First-principles data

Calculations on the gas-phase reaction ZnEt2(NMe3) → ZnEt2 + NMe3 with PBE0-D3(BJ) yield a Zn-N distance to the leaving ligand in the reactant of 2.379 Å, a total Wiberg-Mayer bond order to the leaving ligand of 0.08, a relaxed force constant of the bond that breaks of 24 N/m, a Bader charge on the leaving ligand in the reactant of 0.06 e and an electronic dissociation energy to unrelaxed fragments of 57 kJ/mol.
Calculations on AlHF* → AlH* + F* on Mo(110) with harmonic transition-state theory on optB88-vdW//rev-vdW-DF2 (remark: the same calculation in rev-vdW-DF2 missed its lab check on barriers) yield a log10 of the forward rate constant in s⁻¹ (200 °C) of 1.6, a log10 of the forward rate constant in s⁻¹ (300 °C) of 3.5, a log10 of the forward rate constant in s⁻¹ (400 °C) of 4.9 and a log10 of the backward rate constant in s⁻¹ (300 °C, per site at unit coverages) of 9.8.
Calculations on O-vacancy defect in an a-Ga-Zn-O film composition of Ga:Zn = 2:1 (atomic) with HISS (remark: a learned potential made the glass; leaves out levels buried in the valence band) yield a standard deviation over sites of the filled Kohn-Sham defect level (charge 0) of 0.41 eV.
Calculations on Ir(MeCp) adsorbed on Ir(111) with RPBE//rev-vdW-DF2 (remark: the same calculation in rev-vdW-DF2 missed its lab check) yield a formation energy (against Ir(s), CH4(g) and H2(g)) of 6.71 eV.
Calculations on an O atom (bonded to 2 In and 1 Ga; to 3 In and 1 Ga without the defect; 2.78 Å from the defect) at interstitial H (charge -1; as a hydroxyl; nearest metals Ga at 2.4 Å, In at 2.4 Å, In at 2.7 Å, Ga at 2.9 Å and In at 2.9 Å) in non-crystalline In–Ga–Zn oxide with [In]:[Ga]:[Zn] = 5:1:3 with r²SCAN (remark: not checked against measurements; a learned potential made the glass; the structure isn't a minimum in HSE06; metals trap two of the electrons, and in HSE06 such forms are almost never as stable as charge +1; includes a lasting rearrangement of the glass; without the cell's charged background, about 0.2 eV higher per unit of positive charge; with the core hole its sign may differ) yield an initial-state O 1s binding-energy shift (relative to its element's mean in the defect-free film) of -0.26 eV and an initial-state O 1s binding-energy shift (relative to the same atom without the defect) of -0.27 eV.
Calculations on an O atom (bonded to 1 Ga and 2 Zn; 3.00 Å from the defect) at an O vacancy holding one H (charge -1; as H on metal; the missing O was bonded to 2 In and 2 Zn; nearest metals In at 1.3 Å, In at 1.7 Å, In at 2.8 Å, Zn at 3.8 Å and Ga at 3.8 Å) in non-crystalline In–Ga–Zn oxide with [In]:[Ga]:[Zn] = 3:1:2 with HSE06 on r2SCAN geometries (remark: such values missed their lab check; a learned potential made the glass; metals trap two of the electrons, and in HSE06 such forms are almost never as stable as charge +1; the sign means little, as η is near 1) yield a quadrupole coupling C_Q of ¹⁷O of 4.82 MHz.
Calculations on the etch step (*O)3SiF + H2S(g) → (*O)2SiF(SH) + *OH (H2S breaking the Si-O back bond) on amorphous SiO2 with 4.1 OH per nm² (at the Si that starts bonded to F at 1.58, O at 1.60, O at 1.61 and O at 1.63 Å, whose 1.63 Å bond breaks, 1.45 nm² cell) with rev-vdW-DF2//r2SCAN+rVV10 (remark: not checked against measurements; one patch of a glass that a learned potential made; one site of one small amorphous model; the reference surface relaxed to a lower form; the surface is metastable, as it has a lower form) yield an adsorption energy before reaction (negative if bound) of -0.41 eV and a reaction energy (from the separated reactants to the product) of -0.42 eV.
With ωB97M-V//ωB97X-D3(BJ), we obtain for the gas-phase dissociative electron attachment e⁻ + MoO2Cl2(NMe3) → MoO2Cl(NMe3) + Cl⁻ (remark: not checked against measurements) a thermochemical threshold energy at 0 K of -0.42 eV.